{"formula": "(-111)-oriented monoclinic HfO2 after surface hydroxylation (2.3 × 10¹⁴ terminal and 2.3 × 10¹⁴ bridging OH groups/cm²)", "case": "surface Hf atom (bonded to 6 O, and to O and C of the adsorbate; 1.6 Å below the adsorbate-free surface's top heavy atom) beside intact adsorbed CO2, adsorbate coverage of 0.76 per nm²", "xc": "r2SCAN+rVV10", "remark": "at best metastable, as a reacted form is lower", "shortest bond length Hf-O [Å]": 1.99, "longest bond length Hf-O [Å]": 2.26, "bond length Hf-O (to the adsorbate) [Å]": 2.28, "bond length Hf-C (to the adsorbate) [Å]": 2.66}
{"formula": "OH-terminated α-cristobalite SiO2(101) bearing 4.9 single Si–OH groups per square nanometer", "case": "Hf atom (in Cl3H2Hf2O3; bonded to 3 O, and to 2 O of the surface) of the adsorbed product of the step Hf-O-H* + HfCl4 → Hf-O-HfCl3* + HCl (earlier: HfCl4 binds at O-H and loses Cl as HCl, then H2O replaces the grafted group's Cl with OH, releasing HCl (three times)), adsorbate coverage of 0.61 per nm²", "xc": "r2SCAN+rVV10", "remark": "the product may have lower forms", "shortest bond length Hf-O [Å]": 1.96, "longest bond length Hf-O [Å]": 2.08, "shortest bond length Hf-O (to the surface) [Å]": 1.93, "longest bond length Hf-O (to the surface) [Å]": 2.26, "height above the adsorbate-free surface's top heavy atom [Å]": 1.1}